Simulation summary

Pd₅Al [Pnma] by PBEsol => ħω_p,a 4.2 eV, ħω_p,b 4.6 eV, c-axis plasma frequency 4.6 eV
4H-BaRuO₃ by r²SCAN => Δa/a0 in percent at a ΔV/V0 of 1% 0.30, % change in c per 1% change in cell volume 0.40
As₂Te₃O₁₁ [P-1], at 300 K by r2SCAN+rVV10 => median speed of heat-carrying phonons along the lowest-κ direction 1.2 km/s, τ_median of heat carriers along the axis of smallest κ 19 ps
Sr4SbNTe [Cmcm], at 300 K by r2SCAN+rVV10 => a-axis lattice thermal conductivity of a single 100 nm grain 1.9 W m⁻¹ K⁻¹, intragranular κ_lat along the b axis (grain size 100 nm) 0.76 W m⁻¹ K⁻¹, lattice thermal conductivity along the c axis within a single 100 nm grain 1.9 W m⁻¹ K⁻¹
As₂Te₂O₉ [Cc] by r²SCAN => optical dielectric constant 3.96, ionic dielectric constant ε_ion 12.4, refractive index n 1.99, double refraction 0.156, electronic zero-frequency reflectivity R(0) 0.110, electronic polarizability 22.2 Å³ per formula unit
HfTiS6 [Pm] by r2SCAN+rVV10 and r2SCAN (remark: signs depend on the cell's orientation) => piezoelectric constant e11 0.02 C/m², piezoelectric constant e12 0.00 C/m², piezoelectric constant e13 0.01 C/m², piezoelectric constant e15 0.00 C/m², piezoelectric constant e24 0.05 C/m², piezoelectric constant e26 0.01 C/m²
LiMnF₄·H₂O [Pnma] by r2SCAN+U and HSE06 => optical dielectric constant 2.30, ionic dielectric constant ε_ion 4.13, refractive index n 1.52, double refraction 0.036, electronic zero-frequency reflectivity R(0) 0.042, electronic polarizability 6.37 Å³ per formula unit
LiVP₂O₇ [P2₁] by r2SCAN+U => atomic volume 12 A^3/atom
LaYS₃ [Pnma] by r2SCAN+rVV10 => La root mean square displacement (1D RMSD) at 298 K 0.109 angstrom, Y root mean square displacement (1D RMSD) at 298 K 0.091 angstrom, S root mean square displacement (1D RMSD) at 298 K 0.111 angstrom
LiBrO₄·3H₂O [P6₃mc] by r2SCAN and r2SCAN+rVV10 => ordinary refractive index 1.585, index of refraction for c-polarized light 1.532
ZrTiS₆ [Pm] by r2SCAN+rVV10 => maximum phonon frequency 578 cm^-1, highest LO phonon frequency at Γ 575 cm^-1, average phonon frequency 246 cm^-1, Debye temperature θD from the average phonon frequency 472 K, largest phonon DOS gap 136 cm^-1, zero-point energy (ZPE) 45.7 meV/atom
SrErCuS3 [Cmcm] by r2SCAN with spin–orbit coupling => undoped electrical conductivity over relaxation time at 900 K 0.00043 ×10¹⁸ per Ω m s